diamond cubic elemental silicon, interstitial N atom neighboring an interstitial O atom, charge -1, Cs symmetry, local vibrational mode: the 5th highest of 5, mostly of atoms other than the defect's O and N by r²SCAN → harmonic vibrational frequency 567 cm⁻¹
SiO2 on Si0.75Ge0.25(001) strained to Si, Si atom (bonded to 1 O at 1.67 Å and 2 Si at 2.39 to 2.40 Å; 1.4 Å from the defect's centre; 0.6 Å into the Si0.75Ge0.25 from the interface) at an O vacancy (charge 0; 0.2 Å into the Si0.75Ge0.25 from the interface) in a stack by HSE06 ΔSCF (remark: atoms' shifts narrowly missed their lab check; one small model of the interface; the alloy is an ordered stand-in; the frozen core made Si's shifts 12% too large in test molecules) → Si 2p binding energy shift with respect to the same atom without the defect -0.67 eV
the reaction CHCHCHCH* → CHCHCHC* + H* on Ru(0001) by rev-vdW-DF2 (remark: this method missed its lab check) → activation energy from the adsorbed reactant 0.24 eV
bare AlN(10-10), surface Al atom (bonded to 3 N, and to F of the adsorbate; 0.1 Å above the adsorbate-free surface's top heavy atom; Al-N 1.88 to 1.92 Å, Al-adsorbate F 1.68 Å; one of 2 alike) beside reacted SF6 (split into F3S (on N) and 3 × F (on Al)), coverage 1.08 per nm² by r²SCAN on r²SCAN+rVV10 geometries (remark: other products may be lower) → Al Bader charge (ground state) 2.44 e, Bader charge on core-ionised Al, counting the hole's positive charge 2.78 e, range of initial-state Al 2p3/2 core-level shifts among like atoms (max − min) 0.11 eV